Computed values

gaseous Mo(EtCp)2; PBE0-D3(BJ)//ωB97X-D3(BJ) (remark: the singlet is spin-contaminated, so the true gap may be twice this); ΔEST (singlet minus triplet): 30.3 kJ mol⁻¹
(0001)-oriented wurtzite Ga0.67Sc0.33N between short-circuited nitrogen-terminated HfN(111) electrodes, tFE = 8 cation layers, ordered alloy (minority-cation zigzag chains), B1-HfN strained to match the FE, single domain, abrupt electrode/FE interfaces; r2SCAN+rVV10 (remark: not checked against measurements; an electrode reconstructed); electric field in the film perpendicular to the interfaces (positive in the polarisation direction): -8.8 MV/cm
Si0.5Ge0.5(100) with every Si–Ge dimer saturated by OH (on Si) and H (on Ge), adjacent dimers in a row oppositely oriented, surface O atom (bonded to Si, and to Zr of the adsorbate; 0.1 Å above the adsorbate-free surface's top heavy atom) beside reacted ZrCp(NMe2)3 (turned into C11H24N3Zr (with H from the slab, on O)), adsorbate coverage of 0.82 per nm²; r2SCAN on r2SCAN+rVV10 geometries (remark: one random arrangement of the alloy; other products may be lower); Bader charge on O in the ground state: -1.50 e; O Bader charge (core-hole state, incl. hole charge): -0.90 e
reaction Ru(dmpd)2* → Ru(CH3C(CH)CHC(CH2)CH3)(dmpd)* + H* on Ru(10-15) precovered with 11.8 H per nm², 1.69 nm² cell, dmpd: 2,4-dimethylpentadienyl; harmonic transition-state theory on r2SCAN+rVV10//rev-vdW-DF2 (remark: the same calculation in rev-vdW-DF2 missed its lab check on clean surfaces' barriers; an adsorbed state may be short-lived; may be too fast, as any rise to the separated fragments isn't counted); log₁₀ of the forward rate constant kf (s⁻¹) at 200 °C: 13.0; log₁₀ of the forward rate constant kf (s⁻¹) at 300 °C: 13.1; log₁₀ of the forward rate constant kf (s⁻¹) at 400 °C: 13.1
an extra Bi atom in amorphous W64B20N16, relaxed from the largest voids, mean over sites; RPBE on r2SCAN geometries (remark: not checked against measurements; a learned potential made the glass); solution energy relative to bulk Bi: 2.95 eV
Al3Sc [Pm-3m, No. 221], Si substituting for Al at the (111) coherent twin boundary, twinned by reflection, its bulk site taken as zero; RPBE on rescaled r2SCAN geometries (VASP) (remark: not checked against measurements); E_seg (0.0 Å from the fault midplane, coordinated by 8 Al + 4 Sc): -0.150 eV; E_seg (2.3 Å from the fault midplane, coordinated by 8 Al + 4 Sc): 0.008 eV
N on O's site with added H near the interface of amorphous Al2O3 on β-Ga2O3(-201), at a depth of 1.1 Å inside the β-Ga2O3, measured from interface 1; HISS (remark: one site in one model; not checked against measurements); passivation reaction energy (negative if exothermic) exchanging atoms with H2 molecules (Fermi level at mid-gap of β-Ga2O3): -1.98 eV
bixbyite O3Y2, Ca on the Y site, charge -1, on the Y site with 6 O at 2.28 Å, atom: Y with 6 O at 2.22 to 2.36 Å, 3.5 Å from the defect; PBEsol ΔSCF on r2SCAN geometries (remark: such values missed their lab check, which had only other elements); Y 3d core-level shift relative to the same site in the perfect crystal: -0.35 eV; Y 3d core-level shift with respect to the site-averaged pristine bulk value: -0.37 eV
amorphous oxide with a metal composition of In:Ga:Zn = 2:1:3, Zn atom (bonded to 5 O; 3.57 Å from the defect) at an O vacancy holding two H (charge +2; as one H on metal and a hydroxyl; the missing O was bonded to 3 In and 1 Zn; nearest metals In at 2.0 Å, Zn at 2.3 Å, In at 2.4 Å, In at 2.8 Å and Zn at 2.8 Å); r2SCAN (remark: not checked against measurements; a learned potential made the glass; without the cell's charged background, about 0.2 eV higher per unit of positive charge; with the core hole its sign may differ); initial-state Zn 1s core-level shift (CLS) from the mean Zn binding energy in the defect-free film: -0.39 eV; Zn 1s BE shift (initial state only, same atom, defective minus pristine): 0.14 eV
a-In-Ga-O (cation ratio In:Ga = 3:1), O atom (bonded to 3 In and 1 Ga; 2.72 Å from the defect) at an O vacancy holding one H (charge +1; as H on metal; the missing O was bonded to 3 In and 1 Ga; nearest metals Ga at 1.8 Å, In at 2.2 Å, In at 2.3 Å, In at 2.8 Å and Ga at 3.4 Å); r2SCAN (remark: such values missed their lab check; a learned potential made the glass); C_Q (e²qQ/h) of ¹⁷O: 2.31 MHz; asymmetry parameter η of the electric field gradient tensor: 0.66
(111) face of bare aluminum, ordered monolayer of the carboxylic acid C11H5F17O2 (R-COOH → RCOO* + ½ H2, R = 1H,1H,2H,2H-perfluorodecyl), molecules packed at 3.63 per nm², 1 to a cell; rev-vdW-DF2 (remark: this kind of calculation missed its lab check; such changes were mostly too negative; a thicker slab binds a little more weakly); ΔWF upon coating: 0.44 eV
amorphous In-Ga-Zn oxide (In:Ga:Zn = 3:2:1), O atom (neighbours Ga at 1.86 Å (which has 5 O), Zn at 2.01 Å (5 O), In at 2.13 Å (6 O)), defect-free, quenched sample 2, 1 eV broadening, energy scale calibrated to ZnO's measured peak; LAK with a full core hole on r2SCAN geometries (remark: such values missed their lab check; a learned potential made the glass); O K-edge absorption onset at a cross section of 0.25 Mb: 531.72 eV; normalized first moment of the O K-edge XAS spectrum over 528–548 eV: 538.50 eV; position of the 1st of 4 absorption peaks at the O K edge: 534.6 eV; energy of the 2nd of 4 maxima in the oxygen K-edge X-ray absorption spectrum: 536.3 eV; photon energy at the 3rd of 4 O K-edge absorption maxima: 537.9 eV; oxygen K-edge absorption peak energy (4th of 4 peaks): 545.1 eV
Si40O40N18C10H14 model of amorphous SiOCN with 11 at.% hydrogen, reaction Si-O + HCl → Si-Cl + H-O of one molecule with one Si-O bond, for one representative 1.62 Å Si–O bond, attacked Si coordinated by 3 O and 1 N, leaving O by 2 Si, Si–O–Si angle 120°; r2SCAN+rVV10 (remark: the glass is a bond-switching model; the attacked bond doesn't fully break); zero-point energy correction to the reaction energy (relative to the free gas and the empty glass): 0.13 eV
bare TiO2 rutile (110) surface, N atom (in NH2; bonded to 2 H, and to Ti of the surface; accepting an H bond from O) of the adsorbed product of the step NH3 → NH2* + H* (NH3 dissociates at a bond to H), adsorbate coverage of 0.87 per nm²; r2SCAN+rVV10 (remark: the product may have lower forms); interatomic distance between bonded N and H atoms: 1.01 angstrom; distance from adsorbate N to the bonded surface Ti atom: 1.92 angstrom; H···acceptor distance of the hydrogen bond accepted from O: 2.00 angstrom; height h above the top non-H atom of the adsorbate-free slab: 0.9 angstrom
cyclo[CH(SiI3)CHCHCHCH] adsorbed on Mo/Si-terminated tetragonal MoSi2(110); optB88-vdW//rev-vdW-DF2 (remark: the same calculation in rev-vdW-DF2 missed its lab check; some starts fell apart, so it may be short-lived); Ead (negative = bound): -3.03 eV; E_form using HI, SiH4, CH4 and H2 gases as references: 0.68 eV
the reaction Hf(NH)Cl4* → Hf(HCl)NCl3* on Hf/N-terminated HfN(100); rev-vdW-DF2 (remark: this method missed its lab check; a lower path, on which other bonds change too, may exist; only an estimate, as no saddle converged); reaction barrier measured from the adsorbed reactant: 3.69 eV
pristine monoclinic HfO2(001), surface Hf atom (bonded to 6 O, and to O of the adsorbate; 1.0 Å below the adsorbate-free surface's top heavy atom) beside reacted Si(OEt)4 (split into C6H15O3Si (on Hf and O) and C2H5O (on Hf)), adsorbate coverage of 0.95 per nm²; PBEsol ΔSCF on r2SCAN+rVV10 geometries (remark: its lab check passed, but had no case like this; the surface is metastable, as it has a lower form; its calibration, in a metal, may not carry over; other products may be lower; less sure for a transition metal in a compound); Hf 4f7/2 binding energy (referenced to the vacuum level of the adsorbate-free surface, calibrated to one measured line): 21.61 eV
AlN, pair made of Y on the Al site and Zr on the Al site, ground-state structure at each charge state q; DD-r2SCAN (remark: not checked against measurements); lowest principal value of the elastic dipole tensor for q = +1, EF = E_VBM (positive = expansive): 26.5 eV; intermediate principal value of the elastic dipole tensor (positive = expansive) for charge state +1, Fermi level at the VBM: 29.8 eV; highest principal component of the elastic dipole tensor, P_max (charge state +1, Fermi level at the valence band maximum, positive for expansion of the host): 30.2 eV
wurtzite AlN with oxygen substituted on 6.25% of anion sites and a compensating cation-vacancy concentration of 2.08% of cation sites, (0001) film at +3% biaxial strain, Al47N45O3 cell, uniform polarization reversal through the layered hexagonal structure; r2SCAN+rVV10; volume per cation site (TS): 18.75 Å3; c/a at the transition state: 1.325; theoretical energy band gap (at the transition state): 4.16 eV
V_P-F complex near the interface of Al2O3 on In-terminated InP(001), distance into InP from interface 1: 2.0 Å (upper cation-terminated (001) face of InP, Al2O3 overlayer); HISS (remark: one site in one model; includes a wider rearrangement of the stack; its depth differs with its charge; the same calculation in HSE06 missed its lab check); ε(+2/0) − E_VBM, InP: 0.62 eV
bare In0.5Ga0.5As(110), etch step *InCl + HCl(g) → *InCl-Cl + H (on 1 As) (HCl splitting its H-Cl bond; once the site has reacted with 1 HCl), 1.46 nm² cell; r2SCAN+rVV10 (remark: the alloy is an ordered stand-in; the saddle covers only a later part of the step); ZPE correction to the activation energy from the adsorbed state: -0.05 eV; ZPE correction to ETS (referenced to the separated reactants): -0.03 eV
Ge(100)-2×1 with both atoms of every dimer capped by a single H, reaction Ge-H* + SiH2Cl2 → Ge-Cl* + SiH3Cl (ligand's swap with surface hydrogen), slab model with a 1.28 nm² lateral cell; HSE06-D3(BJ)//r2SCAN+rVV10 (remark: not checked against measurements); Ea from the adsorbed state: 1.33 eV; apparent barrier referenced to separated reactants: 0.90 eV; Ea,rev (from adsorbed products): 1.17 eV; overall barrier height, largest energy difference between any state and a later, higher one, counting desorption: 1.33 eV
aqueous-phase reaction of F⁻ with Ge(GeH3)(SiH3)2-H (SiGe cluster model) that breaks the Ge-H bond, with 3 extra water molecules treated explicitly, 1 mol L⁻¹ etchant, direct pathway involving no adduct; ωB97M-V/C-PCM//B3LYP-D4 (remark: this method missed its lab check; ωB97M-V's barriers for Ge and SiGe are far above those from measured etch rates); Gibbs energy of activation at 25 °C taken as the largest increase from the reactants or any preceding minimum: 195.4 kJ mol⁻¹; base-10 logarithm of the per-bond Eyring rate in s⁻¹ at 25 °C and an etchant concentration of 1 mol L⁻¹: -21.4
amorphous oxide with a metal composition of In:Ga:Zn = 2:3:1, Zn atom (bonded to 4 O; 3.38 Å from the defect) at an O vacancy holding one H (charge -1; as H on metal; the missing O was bonded to 2 In and 2 Ga; nearest metals In at 1.6 Å, In at 2.1 Å, Ga at 2.2 Å, Ga at 2.3 Å and Zn at 3.4 Å); HSE06 on r2SCAN geometries (remark: such values missed their lab check; a learned potential made the glass; metals trap two of the electrons, and in HSE06 such forms are almost never as stable as charge +1); ⁶⁷Zn NQCC (C_Q): 25.5 MHz